DFT results

When Ge$_5$N$_8$Si (No. 6) (+0.75% biaxial strain in the (001) plane) is calculated with PET-MAD-S 1.6+D3(BJ) (machine-learned potential), the strain energy per atom is 1.513 meV per atom and the mean biaxial stress (tension positive) is 2.757 GPa. When a freestanding sheet of CNb$_2$O$_2$ (+2% biaxial strain in its plane) is calculated with MACE-MPA-0 (machine-learned potential), the strain energy per atom is 12.65 meV per atom and the avg. in-plane σ$_{2D}$ (tension > 0) is 5.670 N/m. When CsRbCd$_2$F$_6$ (cesium rubidium cadmium fluoride) (No. 225) (+2% uniaxial strain along [111]) is calculated with DFT (PBE), the strain energy per atom is 0.999 meV per atom and the applied uniaxial stress (σ > 0 for tension) is 0.999 GPa. When CHf$_4$N$_2$ (No. 119) (-0.8% biaxial strain in the (100) plane) is calculated with PET-MAD-S 1.6 (machine-learned potential), the strain energy per atom is 2.569 meV per atom and the mean biaxial stress (tension positive) is -3.907 GPa.